Calculated properties

α-cristobalite SiO2(101) surface with 4.9 single silanol groups per nm², band of the bend of NH bonded to Mo and N (mixed with the rock of NH2 bonded to N; the higher in wavenumber of 2 such; one mode per cell) at the reacting site after the step O-MoCl4* + N2H4 → O-MoCl3(NHNH2)* + HCl (earlier: MoCl5 binds at O-H and loses Cl as HCl), A_cell = 1.6 nm²
functional: GGA-PBEsol
remark: not checked against measurements; the product may have lower forms
infrared intensity (per cell, field normal to the surface): 0.0 km/mol